Computed values

r2SCAN-D4//PBE0-D3(BJ) gives the gas-phase reaction SiH3(OtBu) → SiH3(OH) + Me2C=CH2 (remark: not checked against measurements) a ΔH(298 K) of reaction of 62.5 kJ mol⁻¹.
r2SCAN-D4//ωB97X-D3(BJ) predicts that the gas-phase reaction Si(CH3)3(N(CH3)2) + SiH(NH2)3 → SiH(CH3)3 + Si(NH2)3(N(CH3)2) (second reactant: a molecular model of a hydride on nitride; surface modeled: silicon nitride) (remark: not checked against measurements) has a molar reaction enthalpy ΔrH at T = 298 K of -15.3 kJ mol⁻¹.
ωB97M(2)//PBE0-D3(BJ) gives the gas-phase reaction Si(NHEt)(OMe)3 → SiH(OMe)3 + HN=CHMe (remark: not checked against measurements) a ΔH(298 K) of reaction of 162.4 kJ mol⁻¹.
PBE0-D3(BJ) predicts that the gas-phase reaction Zr(OtBu)4 + HF → ZrF(OtBu)3 + tBuOH (remark: not checked against measurements) has a ΔH(298 K) of reaction of -42.8 kJ mol⁻¹ and a reaction entropy ΔSr (298 K, 1 bar) of 9 J/(mol K).
ωB97M(2)//PBE0-D3(BJ) gives the gas-phase reaction BiH2(NiPr2) → BiH + HNiPr2 (remark: not checked against measurements; spin-orbit coupling is treated only roughly) a ΔH(298 K) of reaction of -28.5 kJ mol⁻¹.
PBE0-D3(BJ)//ωB97X-D3(BJ) gives the gas-phase oxygen transfer Co(CO)3 + N2O → CoO(CO)3 + N2 (remark: the same calculation in ωB97M-V missed its lab check on transition metals' reaction enthalpies) a molar reaction enthalpy ΔrH at T = 298 K of -64.1 kJ mol⁻¹.
ωB97M-V//PBE0-D3(BJ) predicts that the gas-phase reaction TiEt4 → TiHEt3 + C2H4 (remark: not checked against measurements) has a ΔH(298 K) of reaction of 130.2 kJ mol⁻¹, a Gibbs free energy change of the reaction at 298 K and 1 bar of 86 kJ mol⁻¹, a Gibbs free energy change of the reaction at 500 K and 1 bar of 55 kJ mol⁻¹ and a Gibbs free energy change of the reaction at 700 K and 1 bar of 24 kJ mol⁻¹.
PW6B95-D3(BJ)//ωB97X-D3(BJ) gives the addition reaction MoO2Br2 + SiH2Cl2 → MoO(SiH2ClO)Br2Cl in the gas phase (remark: not checked against measurements) a molar reaction enthalpy ΔrH at T = 298 K of -25.2 kJ mol⁻¹.
r2SCAN-D4//PBE0-D3(BJ) predicts that the gas-phase reaction GeEt4 + H2O → GeEt3(OH) + C2H6 (remark: not checked against measurements) has a ΔH(298 K) of reaction of -58.1 kJ mol⁻¹.
ωB97M-V//PBE0-D3(BJ) gives the gas-phase reaction Cu(thd)2 + H2 → CuH(thd) + Hthd (thd: 2,2,6,6-tetramethyl-3,5-heptanedionato) (remark: not checked against measurements) a ΔH(298 K) of reaction of 140.2 kJ mol⁻¹, a Gibbs free energy change of the reaction at 298 K and 1 bar of 113 kJ mol⁻¹, a Gibbs free energy change of the reaction at 500 K and 1 bar of 92 kJ mol⁻¹ and a Gibbs free energy change of the reaction at 700 K and 1 bar of 72 kJ mol⁻¹.
r2SCAN-D4//PBE0-D3(BJ) gives the gas-phase reaction Ru(EtCp)Et(CO)2 → Ru(EtCp)H(CO)2 + C2H4 (remark: not checked against measurements) a ΔH(298 K) of reaction of 67.8 kJ mol⁻¹.
PBE0-D3(BJ) gives the gas-phase reaction Rh(iPr-amd)3 + H2 → RhH(iPr-amd)2 + HiPr-amd (iPr-amd: N,N'-diisopropylacetamidinato) (remark: not checked against measurements) a ΔH(298 K) of reaction of 52.6 kJ mol⁻¹ and a reaction entropy ΔSr (298 K, 1 bar) of 141 J/(mol K).
PBE0-D3(BJ)//ωB97X-D3(BJ) predicts that the gas-phase reaction MoOF4 + Si(OH)(CH3)(OSiH3)2 → MoO(OSi(CH3)(OSiH3)2)F3 + HF (second reactant: a molecular model of a silanol beside a methyl; surface modeled: a low-k organosilicate) (remark: not checked against measurements; the new group bends back onto the metal, which a surface may not allow) has a molar reaction enthalpy ΔrH at T = 298 K of -20.0 kJ mol⁻¹.
PW6B95-D3(BJ)//ωB97X-D3(BJ) predicts that the silylation channel of the gas-phase Ga(C2H5)3 + SiH4 reaction leading to Ga(C2H5)2(SiH3) + C2H6 (remark: not checked against measurements) has a molar reaction enthalpy ΔrH at T = 298 K of -38.8 kJ mol⁻¹.
ωB97M(2)//PBE0-D3(BJ) predicts that the gas-phase reaction TaF5 → TaF4 + F has an enthalpy change for the reaction at 298 K of 576.5 kJ mol⁻¹.
PBE0-D3(BJ)//ωB97X-D3(BJ) predicts that the gas-phase reaction TaCl5 + CH3OH → Ta(CH3O)Cl4 + HCl (remark: the same calculation in ωB97M-V missed its lab check on transition metals' reaction enthalpies) has a molar reaction enthalpy ΔrH at T = 298 K of -31.3 kJ mol⁻¹.